Calculated properties

Task: estimate the r2SCAN result for Sb incorporated on the Ti sublattice in hexagonal Ti₃Si₃N₈ (space group P6̄) (sublattice concentration 1/6) (remark: doubtful).
Answer: total spin magnetic moment of the cell 0.002 μB and largest local spin magnetic moment μ_spin 0.000 μB

Task: estimate the PBEsol result for neutral interstitial H in rhombohedral YAlO₃ (space group R32) (40-atom simulation cell).
Answer: total spin magnetic moment of the cell 1 μB and largest local spin magnetic moment μ_spin 0.270 μB

Q: What does WC give for a neutral N vacancy (site 5 of 6) in InAlN2 (space group P3m1) (36-atom cell) (remark: doubtful: the moment doesn't fit the electron count, so bands are partly filled on this k-mesh)?
A: The total spin magnetic moment of the cell is 0.818 μB and the largest local spin magnetic moment μ_spin is 0.125 μB.

Task: estimate the PBE+D4 result for Te substituting for I in KI (space group Pm-3m) (1 in 16).
Answer: total spin magnetic moment of the cell 0.991 μB and largest local spin magnetic moment μ_spin 0.350 μB

Q: What does rev-vdW-DF2 give for a neutral Ga vacancy in monoclinic NiGa₂S₄ (space group C2/m) (28-atom simulation cell) (remark: doubtful)?
A: The total spin magnetic moment of the cell is 0.998 μB and the largest local spin magnetic moment μ_spin is 0.984 μB.

Task: estimate the rev-vdW-DF2 result for C incorporated on the N sublattice (site 1 of 2) in hexagonal BN (space group P6̄m2) (dopant: C, 12.5%).
Answer: total spin magnetic moment of the cell 1 μB and largest local spin magnetic moment μ_spin 0.266 μB

Q: What does PBEsol give for Si substituting for B (site 2 of 2) in GaAl2B2N5 (space group R3m) (25% Si) (remark: doubtful)?
A: The total spin magnetic moment of the cell is 0.250 μB and the largest local spin magnetic moment μ_spin is 0.049 μB.

Q: What does AM05+U give for Ca substituting for Li in LiSr2CoN2 (space group P42/mnm) (1 in 4) (remark: doubtful: the moment doesn't fit the electron count, so bands are partly filled on this k-mesh)?
A: The total spin magnetic moment of the cell is 7.873 μB and the largest local spin magnetic moment μ_spin is 1.889 μB.

Q: What does PBEsol give for a neutral B vacancy (site 2 of 3) in monoclinic GaAl₂B₃N₆ (space group Cm) (36-atom simulation cell) (remark: doubtful: the moment doesn't fit the electron count, so bands are partly filled on this k-mesh)?
A: The total spin magnetic moment of the cell is 0.804 μB and the largest local spin magnetic moment μ_spin is 0.285 μB.

Task: estimate the LAK result for Sn incorporated on the Bi sublattice in a sheet of MnBi₂Te₄ (dopant: Sn, 12.5%).
Answer: total spin magnetic moment of the cell 19 μB and largest local spin magnetic moment μ_spin 4.370 μB

Task: estimate the r2SCAN result for a neutral Mo vacancy (site 3 of 3) in trigonal WMo₃S₆Se₂ (space group P3m1) (36-atom simulation cell).
Answer: total spin magnetic moment of the cell 0.076 μB and largest local spin magnetic moment μ_spin 0.013 μB

Q: What does rSCAN give for a neutral Al vacancy (site 3 of 3) in monoclinic InGa₂Al₃N₆ (space group Cm) (36-atom simulation cell)?
A: The total spin magnetic moment of the cell is 3 μB and the largest local spin magnetic moment μ_spin is 0.538 μB.

Task: estimate the r2SCAN+D3(BJ) result for a neutral Ga interstitial in InGaAl4N6 (space group Cm) (24-atom cell).
Answer: total spin magnetic moment of the cell 1 μB and largest local spin magnetic moment μ_spin 0.152 μB

Task: estimate the PW91 result for a neutral O vacancy (site 1 of 3) in CaV2O6 (space group C2/m) (27-atom cell).
Answer: total spin magnetic moment of the cell 2 μB and largest local spin magnetic moment μ_spin 0.725 μB

Task: estimate the RPBE result for a neutral Ti vacancy in HfZr2TiO8 (space group I-4) (48-atom cell).
Answer: total spin magnetic moment of the cell 4 μB and largest local spin magnetic moment μ_spin 0.760 μB

Q: What does LDA give for N substituting for O (6-fold site) in Sc2O3 (space group P-3m1) (5.56% N)?
A: The total spin magnetic moment of the cell is 0.999 μB and the largest local spin magnetic moment μ_spin is 0.445 μB.

Task: estimate the LDA result for Bi substituting for S (site 1 of 3) in SnTi2S6 (space group P-3m1) (4.17% Bi) (remark: doubtful).
Answer: total spin magnetic moment of the cell 0.002 μB and largest local spin magnetic moment μ_spin 0.000 μB

Task: estimate the PBE result for Zn incorporated on the Al sublattice (5-fold site) in orthorhombic Al₂SiO₅ (space group Pnnm) (sublattice concentration 1/8).
Answer: total spin magnetic moment of the cell 0.999 μB and largest local spin magnetic moment μ_spin 0.152 μB

Q: What does PBE give for a neutral P vacancy (site 2 of 5) in monoclinic ordered Ga₀.₂Al₀.₈P (space group Cm) (30-atom simulation cell) (remark: doubtful: the moment doesn't fit the electron count, so bands are partly filled on this k-mesh)?
A: The total spin magnetic moment of the cell is 0.502 μB and the largest local spin magnetic moment μ_spin is 0.059 μB.

Q: What does r2SCAN give for Sb incorporated on the S sublattice in orthorhombic CsCNS (space group Pnma) (dopant: Sb, 12.5%)?
A: The total spin magnetic moment of the cell is 1 μB.

Q: What does PBEsol give for a neutral Cd vacancy (site 2 of 2) in rhombohedral MgCd₂ZnO₄ (space group R3m) (32-atom simulation cell) (remark: doubtful: the moment doesn't fit the electron count, so bands are partly filled on this k-mesh)?
A: The total spin magnetic moment of the cell is 1.858 μB and the largest local spin magnetic moment μ_spin is 0.330 μB.

Task: estimate the PBEsol result for In incorporated on the Zn sublattice in tetragonal ordered Mg₀.₆Zn₀.₄O (space group I4/mmm) (dopant: In, 25%) (remark: doubtful).
Answer: total spin magnetic moment of the cell 0.119 μB and largest local spin magnetic moment μ_spin 0.017 μB

Task: estimate the PBEsol result for Cu incorporated on the Pb sublattice in orthorhombic ScPb₂TaO₆ (space group Amm2) (sublattice concentration 1/8).
Answer: total spin magnetic moment of the cell 1 μB and largest local spin magnetic moment μ_spin 0.550 μB

Q: What does LDA+U give for Cu incorporated on the Ni sublattice in beta-H₂NiO₂ (sublattice concentration 1/9) (remark: doubtful)?
A: The total spin magnetic moment of the cell is 15 μB and the largest local spin magnetic moment μ_spin is 1.708 μB.